When the (110) surface of Nb3Au in P4/mmm (11.9 Å film) is calculated with HSE06, the DOS near EF (about ±0.2 eV) is 0.651 states/eV per atom. We ran PBEsol on the (110) surface of SrPSe3 in P21/c (9.2 Å film) and found that its avg. NN distance rNN is 2.370 Å, its z_max − z_min of the slab's atomic positions is 8.702 Å and its separation of the closest pair of atoms is 2.131 Å. When the (110) facet of PdNbSi in Pnma (6.5 Å film) is calculated with HSE06 (remark: doubtful: it includes the strain energy of another functional's geometry), the surface energy is 2.37 J/m². We ran HSE06 on the (001) surface of AgBO2 in C2/c (11.4 Å film) and found that its E_vac − E_CBM is 3.87 eV. When neutral Ga on the Rh site (6-fold site) in GaRh₅S₈ in F222 (28-atom cell) is calculated with rev-vdW-DF2, the DOS near EF (about ±0.4 eV) is 0.443 states/eV per atom. When the (001) surface of K2SnBr4 in C2/m (15.7 Å film) is calculated with PBEsol, the E_vac − E_VBM is 5.13 eV. We ran PBEsol on neutral Ti on the W site in TiWO₄ in P2₁ (24-atom cell, from the pure elements) and found that its formation energy E_f is -3.88 eV. When a neutral Hf vacancy in HfSbTe in C2/m (30-atom cell, from the pure elements) is calculated with HSE06 (remark: doubtful: it includes the strain energy of another functional's geometry), the formation energy E_f is 4.00 eV. We ran TASK on the (010) surface of BeZnSe2 in Pmc21 (19.8 Å film) and found that its E_vac − E_CBM is 2.09 eV. When the (11-20) facet of HgSbAs in R3m (3.9 Å film) is calculated with PBEsol, the avg. NN distance rNN is 2.677 Å, the z_max − z_min of the slab's atomic positions is 1.861 Å and the separation of the closest pair of atoms is 2.590 Å. When a neutral native Si interstitial in Rh₄SrSi₃ in P4/mmm (32-atom cell) is calculated with HISS, the DOS near EF (about ±0.4 eV) is 0.259 states/eV per atom. We ran r2SCAN on a Pt-for-Pd substitution in ZnAgPd₂ in Fm-3m (1 in 16) and found that its DOS near EF (about ±0.4 eV) is 0.222 states/eV per atom. We ran HSE06 on the (100) surface of MgCd4S3Te2 in I-4m2 (8.6 Å film) and found that its calculated band gap is 2.10 eV. When Au substituting for Mg in MgAg2Zn in Fm-3m (1 in 8) is calculated with PBEsol, the DOS near EF (about ±0.4 eV) is 0.280 states/eV per atom. When a Fe-for-W substitution in WCaO₄ in I4₁/a (25% Fe) is calculated with PBEsol, the calculated gap between the highest occupied and lowest unoccupied levels is 0.981 eV. We ran LDA on an In-for-Sn substitution (next to 2 Si and 2 Sn) in ordered Sn₀.₂₅Ge₀.₁₈₇₅Si₀.₅₆₂₅ in Pm (1 in 8) (remark: doubtful: it includes the strain energy of another functional's geometry) and found that its substitutional energy is 0.36 eV. We ran HSE06 on TiTaSn in I4/mmm (remark: doubtful: it includes the strain energy of another functional's geometry) and found that its enthalpy of formation is -0.24 eV per atom. We ran PBEsol on ZnNbTi₂ in I4/mmm and found that its DOS near EF (about ±0.4 eV) is 1.027 states/eV per atom. We ran HSE06 on RbLiZnSe2 in I-4m2 and found that its calculated width of the largest electronic gap close to EF is 2.934 eV and its calculated gap between the highest occupied and lowest unoccupied levels is 2.934 eV. We ran SOGGA on the (100) facet of Al₂Co₂Ti in I4mm (11.2 Å film) and found that its total magnetic moment per atom is 0.29 Bohr magnetons per atom. We ran r2SCAN on the (001) facet of PtGeSb in P2₁/c (11.7 Å film) and found that its E_vac − EF is 4.66 eV. When Ag₇Au₄Sb in C2/m is calculated with HSE06, the DOS near EF (about ±0.4 eV) is 0.216 states/eV per atom. We ran PET-OMAD-S (machine-learned potential) on BeZnCd2SeTe3 in Cm and found that its mean atomic volume is 27.9 Å3/atom. We ran PBEsol on a neutral C interstitial in FeHfB₄ in Cmmm (24-atom cell) and found that its DOS near EF (about ±0.4 eV) is 0.361 states/eV per atom. When GaSn2As in I-42d is calculated with r2SCAN, the single-crystal elastic constant C33 is 79.12 GPa, the single-crystal elastic constant C44 is 37.99 GPa, the Poisson's ratio (Voigt–Reuss–Hill average) is 0.253, the empirically estimated Vickers hardness is 4.527 GPa, the polycrystalline longitudinal sound velocity is 4.084 km s⁻¹ and the transverse elastic wave velocity in the polycrystal is 2.347 km s⁻¹. When ordered SrCaMg₀.₅Cd₀.₅P₂ in Cm is calculated with PBEsol, the polycrystalline longitudinal sound velocity is 5.115 km s⁻¹, the transverse elastic wave velocity in the polycrystal is 3.028 km s⁻¹ and the Debye temperature from elastic wave velocities is 345.2 K. We ran PBEsol on the (111) facet of In₂Ti₆N in Fm-3m (14.3 Å film) and found that its calculated band gap is 0.00 eV. When ordered Al₁.₅Ga₀.₅GeO₅ in Pnn2 is calculated with HSE06 (remark: doubtful: it includes the strain energy of another functional's geometry), the energy of mixing ΔE_mix (reference states: Ga₂GeO₅ and Al₂GeO₅, both in space group Pnnm) is 1.096 meV atom⁻¹. When the (100) surface of Pb5Se2Te3 in I4/mmm (6.7 Å film) is calculated with HSE12, the calculated band gap is 0.00 eV. When Al₅CuCo₂Ru₂ in P4/mmm is calculated with PBEsol, the enthalpy of formation is -0.56 eV per atom. When IrCu3Al6 in P3m1 is calculated with LDA (remark: doubtful: it includes the strain energy of another functional's geometry), the enthalpy of formation is -0.40 eV per atom. We ran HSE06 on MgLiCl₂Br in P2₁/m and found that its calculated width of the largest electronic gap close to EF is 6.190 eV and its calculated gap between the highest occupied and lowest unoccupied levels is 6.190 eV.